DFT results

compound & system & functional & result \\
\hline
bare Mo(110) surface & bis(ethylbenzene)molybdenum adsorbed on a full inhibitor layer of acetylacetone (enol) (bound by Hacac → C5H7O2* + ½ H2; 3.3 per nm²), less one molecule per cell,, 1.54 nm² cell & r2SCAN+rVV10 & smallest adsorbate–inhibitor H–H separation 2.00 Å; z(Mo, precursor) − z(top heavy atom, undisturbed layer) 2.9 Å; net charge of the adsorbed molecule by Bader charge analysis 0.15 e \\
bare Ru(0001) surface & tricarbonyl(trimethylenemethane)ruthenium adsorbed on a full inhibitor layer of 3-hexyne (bound by hexyne → C6H9* + ½ H2; 3.2 per nm²), less one molecule per cell,, 1.57 nm² cell & r2SCAN+rVV10 & smallest adsorbate–inhibitor H–H separation 2.08 Å; z(Ru, precursor) − z(top heavy atom, undisturbed layer) 2.1 Å; net charge of the adsorbed molecule by Bader charge analysis -0.02 e \\